Simulation summary

At the DFT (PBEsol) level, Ca3YO4 in I4/mmm (wavelength: 633, thickness: 10) shows a difference in %R between polarizations (λ = 633 nm) of 25 points, a volume-normalized absorption cross-section of a small spherical particle in water, averaged over λ = 400–700 nm of 6.1 μm² per μm³, a volume-normalized absorption cross-section of a small spherical particle in water, averaged over λ = 700–1350 nm of 53.1 μm² per μm³ and a mean interband contribution to Im ε between 800 and 2500 nm of 0.7.
According to r2SCAN+rVV10, simple cubic BaBiO₃ has a difference in %R between polarizations (λ = 633 nm) of 0 points, a mean interband contribution to Im ε between 800 and 2500 nm of 0.0, a volume-normalized absorption cross-section of a small spherical particle in water, averaged over λ = 700–1350 nm of 41.6 μm² per μm³ and a volume-normalized absorption cross-section of a small spherical particle in water, averaged over λ = 400–700 nm of 3.6 μm² per μm³.
According to DFT (r2SCAN), Sc₅O₇ in C2/m, #12 has a difference in %R between polarizations (λ = 633 nm) of 1 points, a mean interband contribution to Im ε between 800 and 2500 nm of 4.3, a volume-normalized absorption cross-section of a small spherical particle in water, averaged over λ = 700–1350 nm of 19.5 μm² per μm³ and a volume-normalized absorption cross-section of a small spherical particle in water, averaged over λ = 400–700 nm of 5.2 μm² per μm³.
At the DFT (PBEsol) level, La₂Nb₃O₉ in Imma, #74 (wavelength: 633, thickness: 10) shows a difference in %R between polarizations (λ = 633 nm) of 19 points, a volume-normalized absorption cross-section of a small spherical particle in water, averaged over λ = 400–700 nm of 16.8 μm² per μm³, a volume-normalized absorption cross-section of a small spherical particle in water, averaged over λ = 700–1350 nm of 27.3 μm² per μm³ and a mean interband contribution to Im ε between 800 and 2500 nm of 11.8.
At the DFT (r2SCAN) level, TaS in P6̄m2, #187 shows a difference in %R between polarizations (λ = 633 nm) of 23 points.
According to DFT (r2SCAN), Sn₄O₇F in Imm2, #44 has a difference in %R between polarizations (λ = 633 nm) of 3 points, a mean interband contribution to Im ε between 800 and 2500 nm of 0.3, a volume-normalized absorption cross-section of a small spherical particle in water, averaged over λ = 700–1350 nm of 37.6 μm² per μm³ and a volume-normalized absorption cross-section of a small spherical particle in water, averaged over λ = 400–700 nm of 2.5 μm² per μm³.
According to DFT (r2SCAN), KSr₂Ta₃O₉ in P3̄m1, #164 has a difference in %R between polarizations (λ = 633 nm) of 1 points, a mean interband contribution to Im ε between 800 and 2500 nm of 0.4, a volume-normalized absorption cross-section of a small spherical particle in water, averaged over λ = 700–1350 nm of 56.9 μm² per μm³ and a volume-normalized absorption cross-section of a small spherical particle in water, averaged over λ = 400–700 nm of 4.8 μm² per μm³.
At the r2SCAN+rVV10 level, Sc₂OS in P6₃/mmc, #194 shows a difference in %R between polarizations (λ = 633 nm) of 9 points.
According to DFT (r2SCAN), layered LiTiO₂ has a difference in %R between polarizations (λ = 633 nm) of 38 points, a mean interband contribution to Im ε between 800 and 2500 nm of 3.4, a volume-normalized absorption cross-section of a small spherical particle in water, averaged over λ = 700–1350 nm of 31.2 μm² per μm³ and a volume-normalized absorption cross-section of a small spherical particle in water, averaged over λ = 400–700 nm of 4.6 μm² per μm³.
According to DFT (r2SCAN), Nd₂BiHfO₄ in P4/mmm, #123 has a difference in %R between polarizations (λ = 633 nm) of 36 points and a CIELAB a* − b* of 38.
According to DFT (r2SCAN), CaLuHf2N4 in Imma has a difference in %R between polarizations (λ = 633 nm) of 3 points, a mean interband contribution to Im ε between 800 and 2500 nm of 0.9, a volume-normalized absorption cross-section of a small spherical particle in water, averaged over λ = 700–1350 nm of 35.8 μm² per μm³ and a volume-normalized absorption cross-section of a small spherical particle in water, averaged over λ = 400–700 nm of 4.4 μm² per μm³.
According to DFT (r2SCAN), Ag₆Mg₃Ge₄O₁₂ in C2/m, #12 has a difference in %R between polarizations (λ = 633 nm) of 54 points, a mean interband contribution to Im ε between 800 and 2500 nm of 0.0, a volume-normalized absorption cross-section of a small spherical particle in water, averaged over λ = 700–1350 nm of 36.5 μm² per μm³ and a volume-normalized absorption cross-section of a small spherical particle in water, averaged over λ = 400–700 nm of 4.8 μm² per μm³.